* low-density non-crystalline InGaZnO$_{4}$ (mass density 5.24 g/cm³), O atom (neighbours Ga at 1.87 Å (which has 4 O), Zn at 2.08 Å (4 O), Zn at 2.13 Å (4 O), In at 2.19 Å (6 O)), sample 2, generated by quenching, no defect introduced, smeared by 1 eV, energy axis anchored to the peak position measured for ZnO: r2SCAN with half a core hole (remark: such values missed their lab check; a learned potential made the glass) onset of the O K-edge absorption (where the cross-section reaches 0.25 Mb) 532.20 eV, centroid of the O K-edge absorption (over 528 to 548 eV) 538.69 eV, peak energy of the O K-edge absorption (1st of 3 peaks) 534.5 eV, peak energy of the O K-edge absorption (2nd of 3 peaks) 537.0 eV, peak energy of the O K-edge absorption (3rd of 3 peaks) 539.7 eV
* the second transition state in the aqueous cleavage of the Ge-O bond of Ge(OH)F2-OGe(OH)3 (a cluster model of GeO2) by OH⁻, 3 further explicit waters, etchant at 1 mol/L, associative path; at this point: H transfer: ωB97M-V/SMD//B3LYP-D4 Ge-O Wiberg bond order (bond to the leaving group) 0.71, intrinsic atomic orbital charge on the central Ge 1.80 e, intrinsic atomic orbital charge on the leaving O -0.95 e
* amorphous SiO2 with 4.1 OH per nm², reaction O-H* + Mo(PhEt)2 → O-Mo(PhEt)(PhEt·H)* (Mo(PhEt)2 = bis(ethylbenzene)molybdenum), 1.45 nm² cell: HSE06-D3(BJ)//r2SCAN+rVV10 (remark: not checked against measurements; one patch of a glass that a learned potential made; the slab has a lower form) reaction energy (from the separated reactants to the adsorbed products, with the surface annealed) -1.05 eV
* gaseous OsOCl, name: chlorooxoosmium: binary-encounter-Bethe (BEB) theory on Hartree-Fock orbitals with an ωB97M-V threshold (remark: not checked against measurements; Hartree-Fock's electronic state may differ from DFT's) total electron-impact ionization cross section at 70 eV 8.86 Å², total electron-impact ionization cross section at 100 eV 8.77 Å², total electron-impact ionization cross section at 200 eV 7.18 Å², total electron-impact ionization cross section at 500 eV 4.33 Å², total electron-impact ionization cross section at 1000 eV 2.66 Å²
* monoclinic gallium sesquioxide, O vacancy defect, charge +1, spin 1/2, on the O site with 3 Ga at a mean 1.91 Å, about Cs symmetry, nucleus: O with 3 Ga at 1.84 to 1.96 Å, 3.55 Å from the atom with the most spin, mean of 2 alike: r2SCAN on HSE06 geometries (remark: this charge is never the stable one) quadrupole coupling eQVzz/h of ¹⁷O 5.59 MHz, net spin on the atom (in its Voronoi cell) 0.014 electrons
* RhAl (space group Pm-3m), interstitial Cl, under 1 bar of Cl2, if no compound forms: RPBE on rescaled r2SCAN geometries (remark: not checked against measurements; the small cell strains the interstitial, raising its energy) log10 of the solubility in Cl atoms per host atom (100 °C) -96.9, log10 of the solubility in Cl atoms per host atom (400 °C) -55.6, log10 of the solubility in Cl atoms per host atom (800 °C) -36.4
* Al(CH$_{3}$)$_{3}$Br* on Mo(111): rev-vdW-DF2 (remark: this method missed its lab check; some starts fell apart, so it may be short-lived) formation energy (against Al(s), HBr(g), CH4(g) and H2(g)) -1.42 eV
* beta-trisilicon tetranitride, N vacancy defect neighboring a Ge dopant on a Si site, charge -3, on the N site with 3 Si at 1.73 to 1.74 Å, atom: Ge with 2 N at 2.23 to 2.24 Å and 2 Si at 2.36 Å, part of the defect: r2SCAN ΔSCF (remark: such values missed their lab check) core-level Ge 2p binding-energy shift (relative to Ge on Si's site at charge 0) -4.24 eV, initial-state part of the Ge 2p shift (relative to Ge on Si's site at charge 0) -3.66 eV, final-state (screening) part of the Ge 2p shift (relative to Ge on Si's site at charge 0) -0.58 eV
* SiO$_{2}$ on (001)-oriented Si, Si dangling bond (backed by three Si, a model of the Pb1 centre) near the interface, 0.6 Å into the Si from interface 2, total charge 0, reaction: Si-H + H2O → Si-OH + H2: r2SCAN+rVV10 (remark: one path at one site in one model; the products have a lower arrangement; not checked against measurements) reverse barrier 1.53 eV, reaction energy (final less initial state) -0.03 eV
* indium mononitride, Ti dopant on an In site, Δμ_Ti = -3.77 eV, Δμ_In = 0 eV, relative to the elemental phases: r2SCAN with HSE06 band edges + a hydrogenic model with r2SCAN's band mass (remark: an unsure finite-size correction; not checked against measurements) formation energy with Fermi level at valence band top (charge 0) -0.50 eV
* W (110), bare, reaction [CH3S]* + MoCl5 → Cl* + [CH3S]MoCl4* at a full inhibitor layer of methanethiol (bound by MeSH → CH3S* + ½ H2; 8.1 per nm²), in-plane cell area 1.48 nm², pressure of the gas 10 Pa: transition-state theory on rev-vdW-DF2//r2SCAN+rVV10 (remark: not checked against measurements; a lower path may exist; each molecule is taken to wait as the bound ion; from a constrained structure, not a true saddle; with estimated vibrations) log10 of the reaction probability per collision (400 °C) -13.0
* aqueous conversion of [VO2(C2H4NO2)(H2O)] (distorted trigonal bipyramidal, singlet, ligand bound by 1 amine N and 1 carboxyl O) to [VO2(C2H5NO2)(OH)] (tetrahedral, singlet, ligand bound by 1 carboxyl O, protonated at amine N), balanced by liquid water; ligand, in any protonation state: glycinate: ωB97M-V/SMD//B3LYP-D4 with no outer waters (remark: not checked against measurements) standard Gibbs energy change at 25 °C -2.2 kJ/mol